First-principles data

- hydroxylated w-ZnO(0001) with a bridging OH coverage of 5.6 nm⁻², surface Zn atom (bonded to 3 O, and to O of the adsorbate; 1.2 Å below the adsorbate-free surface's top heavy atom) beside the adsorbed product of the step O-H* + AlMe2(OiPr) → O-AlMe(OiPr)* + CH4, areal coverage of 0.92 per square nanometer: r2SCAN+rVV10 (remark: the slab has an unscreened polarization field; the product may have lower forms) shortest Zn–O bond length 1.94 Å, maximum Zn–O bond length 2.01 Å, r(Zn_surf–O_ads) 2.06 Å